DFT results

| formula | case | method | remark | domain-wall expansion (wall-normal) [pm] |
|---|---|---|---|---|
| the 180° domain wall on (11-20) in wurtzite InN | the armchair inversion boundary, at +2% biaxial strain across the polar axis | r²SCAN+rVV10 | this method missed its lab check; one structure has almost no gap | 7 |
| 180° domain wall on the (10-10) plane in wurtzite BeO | zigzag inversion domain boundary IDB* | r²SCAN+rVV10 | this method missed its lab check | 2 |
| the 180° domain wall on (31-40) in wurtzite CuBr | an IDB* with a kink every 3½ cells, whose step moves those kinks, at -3% biaxial strain across the polar axis | r²SCAN+rVV10 | this method missed its lab check | -15 |
| the 180° domain wall on (21-30) in wurtzite GaP | an IDB* with a kink every 2½ cells, whose step moves those kinks, at +3% biaxial strain across the polar axis | r²SCAN+rVV10 | this method missed its lab check | 10 |